Simulation summary

Formula	Symmetry	System	Method	Remark	Result
GeSe2 (amorphous)	-	reaction Se-Se + H2S → Se-SH + H-Se of one molecule with one Se-Se bond, at one 2.36 Å bond picked as typical, with the attacked Se bonded to 1 Se and 1 Ge, and the leaving Se to 1 Ge and 1 Se at an angle of 98° to the bond	r2SCAN+rVV10	this method missed its lab check on reaction energies; a learned potential made the glass	ΔGr (T = 25 °C, pi = 1 bar for every gas) 0.83 eV; ΔGr (T = 400 °C, pi = 1 bar for every gas) 1.38 eV; ΔGr (T = 900 °C, pi = 1 bar for every gas) 2.06 eV
copper	Fm-3m	randomly distributed substitutional Zr on Cu sites, 5.8 defects per 100 lattice sites	r2SCAN on PBEsol geometries	-	g(EF), electronic density of states per atom at the Fermi level 0.36 states/(eV atom)
RuCp2 adsorbed on fluorinated monoclinic ZrO2(001), with 7.5 bridging F per nm²	-	not dissociated, surface concentration 0.93E14 cm-2	r2SCAN+rVV10	-	shortest C(adsorbate)-Zr(surface) bond length 2.86 angstrom; largest Δr(C–C) upon adsorption 0.016 angstrom; largest Δr(Ru–C) upon adsorption -0.015 angstrom
α-cristobalite SiO2(101) with a single-silanol surface concentration of 4.9 × 10¹⁴ cm⁻²	-	reaction O-H* + O-Zr(NMe2)3* → (O)2Zr(NMe2)2* + HNMe2 (later ligand exchange; following O-H* + Zr(NMe2)4 → O-Zr(NMe2)3* + HNMe2; the grafted Zr is bonded to one O and one OH of the surface), simulation cell of area 1.63 nm²	HSE06-D3(BJ)//r2SCAN+rVV10	not checked against measurements; the starting surface has a lower form	energy of the separated products relative to the initial state -0.26 eV; reaction energy to the separated products, at the best site found -0.37 eV; reaction energy to the bound products, pre-desorption -1.09 eV; energy required to desorb the gaseous product 0.83 eV
the reaction Hf(MeCp)(NH)* + H* → Hf(NH)* + MeCpH* on Hf/N-terminated HfN(100)	-	MeCpH: 1-methylcyclopentadiene	RPBE//rev-vdW-DF2	the saddle is only one stage's, and another may be higher; a lower path, on which other bonds change too, may exist; DFT didn't follow the whole path	activation barrier with respect to the separately adsorbed reactants 2.65 eV
rutile tin(IV) oxide	P42/mnm	In_Sn-Sb_Sn associate, ground-state configuration in each charge state	HSE06 hybrid DFT	the supercell may bias an open shell's anisotropy; not checked against measurements	(+1/0) charge transition level above the VBM at -1.5% hydrostatic volume change 0.250 eV; (+1/0) charge transition level above the VBM at +1.5% hydrostatic volume change 0.292 eV; thermodynamic transition level ε(+1/0) relative to the valence band maximum under -2% biaxial strain in the (001) plane 0.252 eV; thermodynamic transition level ε(+1/0) relative to the valence band maximum under +2% biaxial strain in the (001) plane 0.304 eV; ε(+1/0) − E_VBM under [100] uniaxial stress at -1% strain 0.271 eV; ε(+1/0) − E_VBM under [100] uniaxial stress at +1% strain 0.276 eV
Sr/Zr co-substituted GaN in the layered hexagonal phase, kept flat, with cation-site fractions of 4.17% and 4.17%, respectively	-	relaxed lattice parameters and positions (zero stress), one Ga44Sr2Zr2N48 SQS, no configurational averaging	r2SCAN+rVV10	not checked against measurements	ΔE relative to wurtzite 428.3 meV per formula unit
amorphous Al2O3 on amorphous In3GaZn2O8	-	Al atom (bonded to 4 O at 1.73 to 1.83 Å; 2.4 Å from the defect's centre; 0.8 Å into the amorphous Al2O3 from the interface) at an O vacancy with added H (charge +3; 1.2 Å into the amorphous In3GaZn2O8 from the interface) in a stack	HSE06 hybrid DFT	one small model of the interface; includes a wider rearrangement of the stack; atoms move off their sites; the passivant doesn't stay bonded at the defect	ground-state IAO charge of Al 1.40 e
Si–N bond cleavage in Si(NHSiH3)2(NH2)-NH2 (a silicon nitride cluster model) by OH⁻ with N(CH3)4⁺ in aqueous solution	-	3 extra explicit H2O, [preassociated etchant] = 1 M, associative mechanism	PBE0-D3(BJ)/SMD//B3LYP-D4	this method missed its lab check; the change with temperature is unreliable; ωB97M-V's Si-N barriers are far below those from measured etch rates	log10 of the Eyring rate constant per bond (s⁻¹) at 80 °C and 1 M preassociated etchant 3.5
F/a-HfO2 at 6.7 F atoms nm⁻²	-	surface Hf atom (bonded to 3 O, 4 F and H; 2.7 Å below the adsorbate-free surface's top heavy atom) beside intact adsorbed Si2H6, adsorbed at a surface density of 0.84 × 10¹⁴ per cm²	PBEsol ΔSCF on r2SCAN+rVV10 geometries	its lab check passed, but had no case like this; one small patch, and a learned potential made the glass; the surface is metastable, as it has a lower form; its calibration, in a metal, may not carry over; less sure for a transition metal in a compound	BE(Hf 4f7/2) relative to E_vac of the surface prior to adsorption (single-line experimental calibration) 22.34 eV
interstitial Ca in amorphous La2O3	-	electron chemical potential at midgap	HSE06 on r2SCAN geometries	not checked against measurements; a learned potential made the glass	equilibrium charge state 2 e
boron nitride	F-43m	(100) facet, asymmetric 18.0 Å slab cleaved across an interlayer gap of 0.90 Å to expose boron and nitrogen faces, positions optimized in the 1×1 cell, nitrogen face, N atom nearest the vacuum	r2SCAN meta-GGA	may depend on the slab's thickness	vertical shift from the bulk lattice site (positive towards the vacuum) -0.11 angstrom; magnitude of the lateral shift from the unrelaxed bulk position 0.11 angstrom; net Bader charge -1.28 e; shortest N-B interatomic distance 1.486 angstrom; atomic magnetic moment 0.36 μ_B
ordered Hf0.5Zr0.5O2	Pc	Cr_Hf defect, spin magnetic moments of 2 and 3 μB in charge states 0 and -1, respectively	HISS	such barriers missed their lab check, and real ones can be far lower	classical e⁻ capture barrier (CCD curve crossing, q_initial = 0) 1.68 eV; Marcus barrier for electron capture in charge state 0 2.00 eV
zincblende zinc monosulfide	F-43m	V_S-H_i associate, q = +1, C2v	r2SCAN meta-GGA	-	mean H–Zn distance over 2 neighbors of the defect H atom in a 64-site cell with one k-point 1.787 angstrom; total magnetic moment (spin contribution) 0 μ_B
gaseous SiF3(Me-amd)	-	name: (N,N'-dimethylacetamidinato)trifluorosilane	binary-encounter-Bethe (BEB) theory on G0W0 levels//ωB97X-D3(BJ)	not checked against measurements	σ_ion (total, electron impact, 10 eV) 0.104 Å²; σ_ion (total, electron impact, 12 eV) 0.387 Å²; σ_ion (total, electron impact, 15 eV) 1.27 Å²; σ_ion (total, electron impact, 20 eV) 4.92 Å²; σ_ion (total, electron impact, 30 eV) 11.4 Å²; σ_ion (total, electron impact, 50 eV) 17.6 Å²
the reaction CHCHCCHCH* + O* → CHCHCCHC* + OH* on Ir(100)	-	-	r2SCAN+rVV10//rev-vdW-DF2	the same calculation in rev-vdW-DF2 missed its lab check; a lower minimum lies just before the saddle	activation barrier with respect to the separately adsorbed reactants 0.68 eV
NH-terminated TiN(111) (1 ML of NH on the sites of the next N layer)	-	Si atom (in SiH3; bonded to 3 H, and to N of the surface) of the adsorbed product of the step N-H* + SiH3(NiPr2) → N-SiH3* + HNiPr2, adsorbed at a surface density of 1.08 × 10¹⁴ per cm²	r2SCAN ΔSCF on r2SCAN+rVV10 geometries	not checked against measurements; an idealized termination; the product may have lower forms	initial-state part of the Si 2p3/2 shift (relative to Si bonded to 3 H and N in gaseous SiH3(NiPr2), after adding the adsorbate-free surface's work function) -0.83 eV
the reaction SiHCl3* → SiHCl2* + Cl* on Si-terminated NbSi2(10-12) precovered with 13.7 Si per nm²	-	1.53 nm² cell	harmonic transition-state theory on RPBE//rev-vdW-DF2	the surface itself rearranges; the layer has a lower arrangement that the search missed	300 °C reverse rate constant per site at unit coverages, log10(k/s⁻¹) -7.2
a-In-Ga-O (cation ratio In:Ga = 2:1)	-	O atom (bonded to 4 In; to 3 In and 1 Ga without the defect; 3.23 Å from the defect) at interstitial H (charge -1; as a hydroxyl; nearest metals In at 2.4 Å, Ga at 2.4 Å, In at 2.6 Å, In at 2.6 Å and In at 3.1 Å)	r2SCAN meta-GGA	not checked against measurements; a learned potential made the glass; metals trap two of the electrons, and in HSE06 such forms are almost never as stable as charge +1; includes a lasting rearrangement of the glass; without the cell's charged background, about 0.2 eV higher per unit of positive charge; with the core hole its sign may differ	initial-state contribution to the O 1s binding energy shift from the average over O atoms in the defect-free film -0.29 eV; O 1s binding energy shift in the initial-state approximation, relative to the same atom without the defect -0.38 eV
bixbyite diindium trioxide	Ia-3	F_O-V_In associate, at the In site with 6 O neighbors (average distance 2.19 Å), spin moment 1 μB in the +1 charge state and 0 μB in the 0 charge state	HSE06 + one-dimensional multiphonon theory	one charge is never the lowest (negative U); a lower electronic state was found; other routes probably dominate; such values missed their lab check badly, and real capture can be far faster	direct nonradiative multiphonon electron capture cross section at T = 300 K, initial charge state +1 1.8e-18 cm²; direct nonradiative multiphonon electron capture cross section at T = 150 K, initial charge state +1 6.6e-19 cm²; direct nonradiative multiphonon electron capture cross section at T = 450 K, initial charge state +1 2.7e-18 cm²; Cn (300 K, direct multiphonon capture, defect charge q = +1 before capture) 4.4e-11 cm³/s; activation energy of the electron capture cross-section near 300 K, charge state +1 0.03 eV
Si-doped BAs (F-43m, 5.7×10²⁰ cm⁻³, 1.56% of As sites substituted)	-	periodic charge-neutral doping, pristine r2SCAN lattice constants, SOC not included	LAK on r2SCAN geometries	the same calculation in HSE06 missed its lab check	calculated bandgap shift upon doping, measured between the host-like band edges -0.041 eV
amorphous In-Zn oxide (In:Zn = 2:1)	-	12 O atoms (those within 4 Å of the defect) at an O vacancy holding one H (charge -1; as H on metal; the missing O was bonded to 4 In; nearest metals In at 1.7 Å, In at 2.4 Å, In at 2.5 Å, In at 2.5 Å and Zn at 2.8 Å)	r2SCAN meta-GGA	not checked against measurements; a learned potential made the glass; it may ionize in a larger cell; metals trap two of the electrons, and in HSE06 such forms are almost never as stable as charge +1; includes a lasting rearrangement of the glass; without the cell's charged background, about 0.2 eV higher per unit of positive charge	average initial-state O 1s core-level binding energy shift relative to the same atoms in the defect-free structure 0.13 eV
reaction SiH4* → SiH3* + H* on Si-terminated IrSi(011) (axes b < a < c) precovered with 2.5 CH2CHCH2 per nm²	-	A = 1.57 nm²	rev-vdW-DF2	-	silicon-hydrogen distance in the activated complex (bond being broken) 1.61 angstrom; magnitude of the imaginary frequency at the transition state in the rigid-slab approximation 53 cm^-1; net adsorbate charge at the transition state from Bader analysis 0.03 e; ZPE correction to the forward barrier 0.00 eV
Os2Al3	I4/mmm	free-standing 0.88 nm thick (110) film, 4 atomic layers, 300 K, current along [1-10]	RPBE on rescaled r2SCAN geometries	not checked against measurements	width-normalized ballistic conductance at ΔEF = -0.2 eV 7.06 G₀/nm; width-normalized ballistic conductance at ΔEF = -0.1 eV 8.44 G₀/nm; width-normalized ballistic conductance at ΔEF = +0.1 eV 5.67 G₀/nm; width-normalized ballistic conductance at ΔEF = +0.2 eV 4.81 G₀/nm